Simulation summary

Compound  Space group  Case  Method  Remark  Result
ordered Sc0.25Ga0.75N  Cm  missing N atom (v(N)), 2a site at (0.06, 0, 0.71)  r²SCAN with HSE06 band edges  further charges may be stable  ZPL position for electron capture by a center of charge +2 2.48 eV; relaxation energy for electron capture in charge state +2 0.75 eV; ⟨ħω⟩ (e⁻ capture, initial q = +2) 41 meV; Huang–Rhys factor S (lower bound, electron capture, q = +2) 18.5; classical ΔEb for nonradiative electron capture at charge +2 1.00 eV; vertical emission energy for radiative electron capture by the +2 state 1.73 eV
Ba3Hf2O7  I4/mmm  Al substituting for Hf (Al(Hf))  r²SCAN with HSE06 band edges  further charges may be stable  ZPL position for electron capture by a center of charge 0 4.06 eV; relaxation energy for electron capture in charge state 0 0.99 eV; ⟨ħω⟩ (e⁻ capture, initial q = 0) 52 meV; Huang–Rhys factor S (lower bound, electron capture, q = 0) 19.2; classical ΔEb for nonradiative electron capture at charge 0 2.37 eV; vertical emission energy for radiative electron capture by the 0 state 3.07 eV